When N₂(ads) → 2 N(ads) on Ru(0001) covered with 5.9 NH nm⁻² (supercell area of 1.02 nm²) is calculated with harmonic transition-state theory on r2SCAN+rVV10//rev-vdW-DF2 (remark: the same calculation in rev-vdW-DF2 missed its lab check on clean surfaces' barriers; the barrier may be too high, as the path starts above the reactants' lowest state), the log10 of the forward rate constant in s⁻¹ (200 °C) is -9.6, the log10 of the forward rate constant in s⁻¹ (300 °C) is -5.9, the log10 of the forward rate constant in s⁻¹ (400 °C) is -3.2, the log10 of the backward rate constant in s⁻¹ (300 °C, per site at unit coverages) is -10.2 and the log10 of the reaction probability per collision from the gas (300 °C, if the layer doesn't block it) is -13.6.